optB88-vdW//rev-vdW-DF2 predicts that surface reaction Ru(CH3C(CH)C(CH2)CH3)(CO)3* = Ru(CO)3* + CH3C(CH)C(CH2)CH3* at Ru(10-11) (remark: the same calculation in rev-vdW-DF2 missed its lab check) has a barrier height from the adsorbed reactant to the transition state of 0.30 eV. HSE06 on r2SCAN+rVV10 geometries predicts that a free-standing ZrO2 slab (parent phase: polar orthorhombic Pca21, orientation: (001), cation layers: 3) (polar axis [001], positive face: F⁻ added, negative face: O → F, 1 each per 27 Å²) (remark: this method missed its lab check; the k-mesh can miss a band edge) has an ionization energy from the bulk VBM at the positive polar surface of 7.45 eV and an ionisation energy from the bulk band edge (polarisation's negative face) of 8.88 eV. r2SCAN on r2SCAN+rVV10 geometries gives a C atom (in C5H9O2; bonded to H, O and 2 C) of reacted acetylacetone (enol) (turned into C5H9O2 (with H from the slab, on Si)) on Si(100)-(2×1):H with H–Si–Si–H dimers (coverage 0.85 × 10¹⁴ cm⁻²) (remark: other products may be lower) a ground-state Bader charge of C of 0.46 e, a final-state Bader charge of C, including the core-hole charge of -0.60 e and a screening electrons gained by the adsorbate with the core hole (Bader count, which overstates charge transfer) of 0.17. HSE06 predicts that the complex formed by a F dopant on a C site and a B dopant on a Si site (F_C–B_Si) in 4H-SiC (minimum-energy configuration at every charge state) (remark: not checked against measurements) has a lowest principal value of the defect elastic dipole, q = +2, Fermi energy at the valence-band maximum (expansion positive) of -11.2 eV, a middle eigenvalue of the elastic dipole tensor, charge state +2, EF at the valence band maximum (positive for lattice expansion) of -5.8 eV and a maximum principal elastic dipole, charge +2, EF − E_VBM = 0 (positive for expansion) of 6.6 eV. r2SCAN predicts that Si3N4 (space group P63/m) (β-Si3N4-type structure, in biaxial tension in (11-20), equal strains in the plane, free along its normal) has a length of the most stretched Si–N bond at 10% biaxial strain of 1.889 Å, a length of the most stretched Si–N bond at 12% biaxial strain of 1.924 Å, a length of the most stretched Si–N bond at 14% biaxial strain of 1.961 Å and a length of the most stretched Si–N bond at 16% biaxial strain of 1.999 Å. r2SCAN with half a core hole predicts that an O atom (neighbours Ga at 1.86 Å (which has 4 O), Ga at 1.91 Å (5 O), Zn at 2.00 Å (4 O)) in melt-quenched amorphous InGaZnO4 (quench rate 3 K/ps) (quenched, defect-free, sample ID 3, 1 eV broadening applied, energy calibrant: measured ZnO peak) (remark: not checked against measurements; a learned potential made the glass) has a σ_peak (O K-edge absorption, 1st of 3 peaks) of 1.53 Mb, an O K-edge XAS intensity at the top of peak 2 of 3 (as a cross section) of 0.75 Mb and a peak absorption cross section σ_peak at the oxygen K edge (3rd peak out of 3) of 0.84 Mb. PBEsol + Boltzmann transport with a constant mean free path predicts that orthorhombic CaRhIn (space group Pnma, no. 62) (at the r2SCAN equilibrium geometry, lattice constants ordered b < a < c) (remark: the same calculation in r2SCAN missed its lab check; a component's sign depends on the scattering that is assumed) has an ordinary Hall coefficient R0 at 295 K in a weak field parallel to a (negative for electron-like carriers) of -1.70 ×10⁻¹⁰ m³/C, an ordinary RH (B ∥ b, B → 0, 295 K) of -6.85 ×10⁻¹⁰ m³/C, a 295 K low-field ordinary Hall coefficient (B along c, electrons negative, holes positive) of -1.08 ×10⁻¹⁰ m³/C and an orientationally averaged weak-field ordinary Hall coefficient at 295 K of -3.21 ×10⁻¹⁰ m³/C. ωB97M-V//ωB97X-D3(BJ) gives the gas-phase dissociation ZrFCl2⁺ → ZrCl2 + F⁺ (remark: not checked against measurements) a ΔE of dissociation at 0 K of 16.35 eV. rev-vdW-DF2 gives the band of the Si-O stretch of O bonded to Hf and Si (mixed with the Hf-O stretch of O bonded to Hf and Si; one mode per cell) at the reacting site before the step O-HfCl3* + N2H4 → O-HfCl2(NHNH2)* + HCl (earlier: HfCl4 binds at O-H and loses Cl as HCl) on α-cristobalite SiO2(101) with a single-silanol density of 4.9 nm⁻² (simulation cell of 1.6 nm²) (remark: such values missed their lab check in r2SCAN+rVV10) a band position (harmonic approximation) of 998 cm-1. TASK predicts that substitutional P on a threefold-coordinated Si site with three C neighbors near the 4H-SiC/SiO2 interface (polar faces) (in the 4H-SiC, 0.8 Å away from interface 1 with SiO2, Si face (0001)) (remark: one site in one model; shallow levels aren't counted) has a favored charge state with the Fermi energy at the 4H-SiC VBM of 1 e and a stable charge state for EF at the 4H-SiC conduction band minimum of 0.00 e. harmonic transition-state theory on optB88-vdW//rev-vdW-DF2 gives the surface reaction CCHCHC_ads → CCHCC_ads + H_ads on single-crystal Mo(110) (remark: the same calculation in rev-vdW-DF2 missed its lab check on barriers) a log10 k_fwd (s⁻¹) at 200 °C of 3.0, a log10 k_fwd (s⁻¹) at 300 °C of 4.8, a log10 k_fwd (s⁻¹) at 400 °C of 6.0 and a 300 °C reverse rate constant per site at unit coverages, log10(k/s⁻¹) of 4.1. harmonic transition-state theory on optB88-vdW//rev-vdW-DF2 gives the reaction CHCCH* → CHC* + CH* on Rh(111) (remark: the same calculation in rev-vdW-DF2 missed its lab check on barriers) a log10 k_fwd (s⁻¹) at 200 °C of -0.6, a log10 k_fwd (s⁻¹) at 300 °C of 1.9, a log10 k_fwd (s⁻¹) at 400 °C of 3.6 and a 300 °C reverse rate constant per site at unit coverages, log10(k/s⁻¹) of 1.6. transition-state theory on ωB97M-V//r2SCAN+rVV10 gives trimethylaluminium adsorbed on a-HfO2 slab with 6.7 surface OH per nm² (supercell area of 1.19 nm²) (remark: not checked against measurements; one patch of a glass that a learned potential made) an activation energy of non-dissociative desorption at 250 °C (Arrhenius) of 1.64 eV, a log10[k_des,mol (s⁻¹)] at 150 °C of -0.3, a log10[k_des,mol (s⁻¹)] at 250 °C of 3.4, a log10[k_des,mol (s⁻¹)] at 350 °C of 5.9 and a log10[k_des,mol (s⁻¹)] at 450 °C of 7.7. ωB97M-V//ωB97X-D3(BJ) predicts that the reaction BCl2(NH3)⁺(g) → BCl(NH3)(g) + Cl⁺(g) (remark: not checked against measurements) has a ΔE of dissociation at 0 K of 11.79 eV. HISS gives regular O site near the interface between amorphous InGaZn4O7 and amorphous HfO2 on top of it (4.0 Å into the amorphous InGaZn4O7 from interface 2, total charge +1, reaction: O-H → H on another O, sought towards the channel's middle) (remark: one path at one site in one model; not checked against measurements) a forward energy barrier of 0.37 eV, a reverse barrier of 0.24 eV and an energy difference between final and initial states, E_f − Ei of 0.12 eV. r2SCAN-D4//ωB97X-D3(BJ) gives the gas-phase dissociative ionization e⁻ + InMe2(PH3) → InMe2⁺ + PH3 + 2 e⁻ (remark: not checked against measurements) a thermochemical reaction threshold ΔE(0 K) of 6.18 eV.